Simulation summary

According to DFT-r2SCAN, NbMoCr3C2 (space group Cm) (+2% uniaxial strain along [001], other dimensions held) has an E(ε) − E(0) of 4.470 meV/atom and a uniaxial stress (+ tensile, − compressive) of 6.615 GPa.
At the DFT-r2SCAN level, Fe2CoAlC (space group P4/mmm, No. 123) (external pressure of 1.5 GPa) shows a net magnetic moment μ of 1.03 μB per atom.
At the DFT-HSE06 level, KHSe (space group Cc, No. 9) shows a 589 nm reflectivity of 6.038 %, a real refractive index (589 nm) of 1.652, an extinction coefficient k at 589 nm of 0.000, a real refractive index (193 nm) of 2.150 and an extinction coefficient k at 193 nm of 0.777.
At the DFT-PBEsol level, TiTaNiCu2 (space group P4/nmm, No. 129) (-1.2% equibiaxial strain in (110)) shows a theoretical bandgap of 0.00 eV.